DFT results

Calculations on Mn13Fe3 in Amm2 with DFT (r2SCAN) yield a net magnetic moment μ of 3.60 μB/atom.

Calculations on Mg2BaAs2O8 in R-3, #148 with SevenNet-0 (machine-learned potential) yield a minimum optical phonon frequency ω_min at the Γ point (imaginary modes negative) of 63.85 1/cm.

With PET-MAD-S 1.6 (machine-learned potential), we obtain for SrPbCl6 (strontium lead chloride) in R-3, #148 a minimum optical phonon frequency ω_min at the Γ point (imaginary modes negative) of 33.97 1/cm.

With DFT (LDA), we obtain for intermetallic SrZn5 in F-43m, #216 (lattice parameters set to SrAg5 values) a density of electronic states g(E) within roughly 0.2 eV on either side of the Fermi level of 0.386 states/eV per atom.

With EAM (force field), we obtain for intermetallic WNi4Al3 in I4/mmm, #139 ([001] axis strained uniaxially by -1%) a strain-induced change in total energy of 0.218 meV per atom and a longitudinal stress in uniaxial tension (+) or compression (−) of -0.503 GPa.

Calculations on intermetallic CaCu3PdZn2 in Fmm2, #42 with SCAN+rVV10 yield a calculated VBM–CBM gap of 0.00 eV.

Calculations on GeI3F in Pnma (at 4.5 GPa) with r²SCAN+rVV10 yield a directional harmonic mean hole mass ⟨1/mh*⟩⁻¹ of 0.703 m_0.

With DFT (PBEsol), we obtain for FeCo3N in Pm-3m a net magnetic moment μ of 1.46 μB/atom.

Calculations on BiSc8SbTe6 in Fmm2, #42 ([010] axis strained uniaxially by -2%) with SevenNet-0 (machine-learned potential) yield a strain-induced change in total energy of 1.925 meV per atom and a longitudinal stress in uniaxial tension (+) or compression (−) of -1.168 GPa.

Calculations on CBr2Se4 in Pna21 with r²SCAN+rVV10 yield a formation enthalpy of 0.05 eV atom⁻¹.

With DFT (LDA), we obtain for intermetallic MnAg2Sn in Fm-3m, #225 a density of electronic states g(E) within roughly 0.2 eV on either side of the Fermi level of 0.376 states/eV per atom, an average Fermi velocity of 6.455 10⁵ m/s, a spin polarization P close to the Fermi level of -36.03 % and a maximum spin magnetic moment on a single atom of 3.598 Bohr magnetons.

With hybrid DFT (HSE06), we obtain for NaNiO2 in P2/c a calculated VBM–CBM gap of 2.50 eV.

With r²SCAN+D3(BJ), we obtain for C14H8O2 in P21/c, #14 (remark: doubtful) a directional harmonic mean hole mass ⟨1/mh*⟩⁻¹ of 6.038 m_0.

Calculations on ordered Mg0.25Hg0.25Zn0.5Te0.25Se0.75 in Cm, #8 with DFT (r2SCAN) yield a directional harmonic mean hole mass ⟨1/mh*⟩⁻¹ of 0.282 m_0.

Calculations on HfNbGe2 (hafnium niobium germanide) in P-6m2, #187 (external pressure of 5 GPa) with v2-sregTM yield a reflectance at 589 nm of 43.38 %, an index of refraction n for 589 nm light of 3.276, an imaginary part of the refractive index at 589 nm of 2.205, an index of refraction n for 193 nm light of 1.762 and an imaginary part of the refractive index at 193 nm of 1.973.

With DFT (r2SCAN), we obtain for SbGa3N4 in Cm, #8 a cell volume per atom of 15.6 A^3/atom.

Calculations on intermetallic OsNi6Cu in P4/mmm, #123 with hybrid DFT (HSE06) (remark: doubtful: a missing or small moment may come from starting with too little spin, or none) yield a formation enthalpy of 0.26 eV atom⁻¹.

With sX-LDA, we obtain for Pb2SnS3 (lead tin sulfide) in Pmmn, #59 (+1% (001) biaxial strain, out-of-plane dimension fixed) a calculated direct gap Eg,dir of 0.923 eV.

Calculations on Cs2PdH6 (cesium palladium hydride) in Fm-3m, #225 with DFT (PBEsol) yield a GH of 5.52 GPa, a Hill-averaged Young's modulus of 14.56 GPa, a C11 of 20.68 GPa, a C12 of 9.71 GPa and a C44 of 5.55 GPa.

With SevenNet-0 (machine-learned potential), we obtain for IrPt4Ni3Si4 (iridium platinum nickel silicide) in Pm, #6 a formation enthalpy of -0.64 eV atom⁻¹.

With DFT (PBEsol), we obtain for Mg2CuScS4 (magnesium copper scandium sulfide) in Fmm2, #42 a cell volume per atom of 21.4 A^3/atom.

With DFT (r2SCAN), we obtain for intermetallic TiCu4 in I4/m, #87 (under biaxial strain of +3% in the (001) plane) an out-of-plane strain normal to (001) of -4.818 %.

Calculations on C36H30N4 in P-1, #2 (external pressure of 2 GPa) with r²SCAN+D3(BJ) yield a minimum optical phonon frequency ω_min at the Γ point (imaginary modes negative) of 63.05 1/cm.

With PET-OMat-S (machine-learned potential), we obtain for LiNa2SbSe4 in I-4, #82 a formation enthalpy of -0.74 eV atom⁻¹.